Computed values

r2SCAN+U gives Mn₂TiO₆ (No. 1) (remark: the magnetic order is undecided) a largest atomic moment of 2.64 μB, a magnetisation of 0.51 T and a lead of parallel spins over the best other order of -7.1 meV per magnetic atom.
r²SCAN gives Ti₃InO (No. 221) (remark: the magnetic order is undecided) a largest atomic moment of 0.62 μB, a magnetisation of 0.49 T, a size of the spin polarisation at Fermi level of 15 % and a lead of parallel spins over the best other order of 4 meV per magnetic atom.
r²SCAN gives VMnRuOs (No. 216) a largest atomic moment of 3.49 μB, a magnetisation of 0.86 T, a size of the spin polarisation at Fermi level of 77 % and a lead of parallel spins over the best other order of 19 meV per magnetic atom.
r2SCAN+U gives Ba₈Fe₇GaSi₄O₂₈ (No. 1) (remark: the magnetic order is undecided) a largest atomic moment of 3.75 μB, a magnetisation of 0.08 T and a lead of parallel spins over the best other order of -113 meV per magnetic atom.